Simulation summary

NbSSe [No. 156] was studied in HISS, where its theoretical band gap equals 0.00 eV. K₂NaTlI₄ [No. 10] was studied in rVV10, where its formation energy equals -1.48 eV/atom. Within vdW-DF3-opt2, InB2P2Sb [P3m1] (on the lattice of GaB2P2Sb) is found to have a theoretical band gap of 0.00 eV. Within PET-OMAD-S (machine-learned potential), Zn7S2Se3Te2 [R3m] is found to have a lowest optical phonon at the zone centre (negative if imaginary) of 26.40 cm⁻¹.